DFT results

| compound | system | functional | remark | ⟨d_NN⟩ around Ta [Å] | Ta displacement from the substitutional site [Å] | mean nearest-neighbour distance at the substitution site in the pristine host [Å] |
|---|---|---|---|---|---|---|
| 2H-MoTe2 (P63/mmc) substitutionally doped with tantalum to 5.4×10²⁰ cm⁻³ (4.17% of the molybdenum sites) | bulk layered host, neutral dopant superlattice, pristine r2SCAN+rVV10 lattice constants, dopant site symmetry -6m2 | r2SCAN+rVV10 | not checked against measurements | 2.763 | 0.00 | 2.722 |